Calculations on a pseudomorphic Mo overlayer on V(110) (2 monolayers) with r²SCAN+rVV10 (remark: the slab's magnetism may be an artefact) yield a work function of 4.95 eV, a shortest distance from the first layer to substrate V of 2.67 Å, a Bader charge per atom of the first layer of -0.20 e, a magnitude of the top layer's Hirshfeld spin moment per atom of 0.00 μB and a top layer's d-band centre relative to the Fermi level of -0.24 eV.